First-principles data

Calculations on ScTaSn (space group I4/mmm) with DFT-r2SCAN yield a ρ_calc of 8.88 g/cm^3, a formation energy with respect to competing phases of 73 meV atom⁻¹, a cohesive energy of 5.49 eV per atom and a DOS(EF) of 0.92 per eV per atom.
Calculations on Ta4PTe4 (space group P4/mcc) with r2SCAN+rVV10 yield an electric field gradient Vzz at the Ta site of 23.25 10²¹ V/m², an EFG asymmetry parameter η at Ta of 0.23, a frequency of the uppermost line in the ¹⁸¹Ta NQR spectrum of 379.9 MHz and a magnitude of eQV_zz/h for ¹⁸¹Ta of 1782.2 MHz.